N on Si's site with added H near the SiO$_{2}$/Si(001) interface, model 2, d$_{int}$ = 8.3 Å (in Si, from interface #1)
functional: hybrid DFT (HSE06)
remark: one site in one model; one charge is only metastable; the passivant doesn't stay bonded at the defect; this method missed its lab check
thermodynamic charge-state transition energy (+1/0) from the top of the silicon valence band: -0.39 eV